{"compound": "HfPtSe6Zr", "space_group": "P3m1", "system": "Br incorporated on the Se sublattice (site 6 of 6), sublattice concentration 1/24", "method": "rVV10", "substitution energy [eV]": 0.27}
{"compound": "GeRh2SiSr(110) surface", "space_group": "P4/nmm", "system": "8.5 Å thick layer", "method": "DFT (r2SCAN)", "surface energy [J/m²]": 1.13}
{"compound": "Ag5LaZn7(100) surface", "space_group": "C2", "system": "13.7 Å thick layer", "method": "PET-OMAD-S (machine-learned potential)", "surface energy [J/m²]": 1.11}
{"compound": "AgAu2Zn(10-10) surface", "space_group": "R-3m", "system": "8.4 Å thick layer", "method": "vdW-DF-cx", "remark": "doubtful: it includes the strain energy of another functional's geometry", "surface energy [J/m²]": 1.49}
{"compound": "MoSiTi", "space_group": "P31m", "system": "Hf incorporated on the Ti sublattice, sublattice concentration 1/9", "method": "DFT (PBEsol)", "substitution energy [eV]": -0.02}
{"compound": "CuPSr", "space_group": "P-6m2", "system": "neutral P monovacancy, 24-atom host supercell", "method": "MS-PBEl", "density of states within about 0.4 eV of the Fermi level [states/eV per atom]": 0.313}
{"compound": "CsCuNaP", "space_group": "P21/m", "system": "Se incorporated on the P sublattice, sublattice concentration 1/8", "method": "DFT (PBEsol)", "computed widest gap near the Fermi level [eV]": 0.639, "computed gap between filled and empty levels [eV]": 0.000}
{"compound": "Hf2Si2Ti", "space_group": "C2/m", "method": "DFT (PBEsol)", "formation energy [eV per atom]": -0.74}
{"compound": "Li8O6Pt", "space_group": "R-3", "system": "N incorporated on the O sublattice, doped with 16.7% nitrogen", "method": "TPSSh", "computed widest gap near the Fermi level [eV]": 1.502, "computed gap between filled and empty levels [eV]": 1.502, "net spin moment of the cell [μB]": 1, "largest spin moment on one atom [μB]": 0.512}
{"compound": "NiV5", "space_group": "Cmmm", "method": "PET-OMat-S (machine-learned potential)", "volume [Å³ per atom]": 12.9}
{"compound": "Ca9Te2SeC9", "space_group": "P-62m", "method": "DFT (r2SCAN)", "density [g/cm³]": 3.157, "mean distance to the nearest neighbour [Å]": 2.142, "lattice constant a [Å]": 7.180, "lattice constant c [Å]": 9.461, "mean distance from Se to its 6 nearest neighbours [Å]": 2.994, "mean distance from Te to its 6 nearest neighbours [Å]": 3.103}
{"compound": "RhZn4Zr5(110) surface", "space_group": "P4/mmm", "system": "4.7 Å thick layer", "method": "DFT (r2SCAN)", "mean distance to the nearest neighbour [Å]": 2.781, "distance between the film's outermost nuclei [Å]": 2.583, "shortest distance between two atoms [Å]": 2.609}
{"compound": "TiW", "space_group": "Pmmn", "method": "DFT (r2SCAN)", "density of states within about 0.4 eV of the Fermi level [states/eV per atom]": 1.121}
{"compound": "At3La", "space_group": "Cmcm", "system": "freestanding sheet, 2L", "method": "DFT-LDA", "electron affinity [eV]": 4.09}
{"compound": "Hf3Ni2Si4", "space_group": "C2/m", "system": "As incorporated on the Si sublattice (3-fold site), sublattice concentration 1/12", "method": "DFT-LDA", "remark": "doubtful: it includes the strain energy of another functional's geometry", "substitution energy [eV]": 0.94}
{"compound": "BaLa2FeS5", "space_group": "I4/mcm", "system": "neutral Fe vacancy, 36-atom cell, from the pure elements", "method": "hybrid DFT (HSE06)", "remark": "doubtful: it includes the strain energy of another functional's geometry", "formation energy [eV]": 2.12}